First-principles data

With HSE06 on r2SCAN geometries, we obtain for a Ga atom (bonded to 4 O; 3.81 Å from the defect) at interstitial H (charge +1; as a hydroxyl; nearest metals Ga at 2.4 Å, Ga at 2.5 Å, Ga at 2.5 Å, Ga at 2.6 Å and Zn at 2.8 Å) in InGaZnO4 (amorphous, low density, 5.24 g/cm³) (remark: such values missed their lab check; a learned potential made the glass) a NQCC C_Q for Ga-71 of 19.3 MHz.